DFT results

A free-standing 1.58 nm diameter [110] nanowire of NbP in I41md (58 atoms per repeat, as Nb29P29) was studied in RPBE on rescaled r2SCAN geometries (remark: partly reconstructed from the ideal cut; functionals differ widely on its moments), where its largest local magnetic moment on any atom equals 0.78 μ_B, its minimum local magnetic moment (negative if antiparallel to the largest) equals -0.03 μ_B and its Σμ_i over all atoms in the 58-atom cell equals 2.35 μ_B.
Within DFT (PBEsol), an unsupported nanowire of diameter 1.34 nm with its axis along [0001], made of Co in P6₃/mmc (54 atoms/cell) (remark: a lower magnetic state may have been missed) is found to have a largest local magnetic moment on any atom of 1.82 μ_B, a minimum local magnetic moment (negative if antiparallel to the largest) of 1.53 μ_B and a Σμ_i over all atoms in the 54-atom cell of 90.42 μ_B.